Within r2SCAN on r2SCAN+rVV10 geometries, an unsupported (100) nanosheet comprising 6 cationic layers of orthorhombic Pca21-HfO$_2$ (polar axis c, 1×2 cell, bare, doped with 2 Lu for Hf and 1 O vacancy per 51 Å² cell, dopants in the middle layers) (remark: not checked against measurements; the doped film is only metastable; includes a rearrangement of a face) is found to have an energy of solution of Lu from cubic bixbyite Lu$_2$O$_3$, releasing monoclinic HfO$_2$ of 0.634 eV per Lu and an absolute change in vacuum-level offset upon doping of 0.37 eV. an unsupported (001) nanosheet comprising 6 cationic layers of orthorhombic Pca21-Hf$_{0.5}$Zr$_{0.5}$O$_2$ (polar axis c, Hf and Zr in alternate planes, 1×2 cell, with 2 × (OH⁻ added on the positive face and H⁺ added on the negative face), doped with 2 Lu for Hf and 1 O vacancy per 53 Å² cell, dopants in the outermost cation layer at the polarization's positive face) was studied in r2SCAN on r2SCAN+rVV10 geometries (remark: not checked against measurements; includes a lasting rearrangement of the host), where its energy of solution of Lu from cubic bixbyite Lu$_2$O$_3$, releasing monoclinic HfO$_2$ equals -0.082 eV per Lu.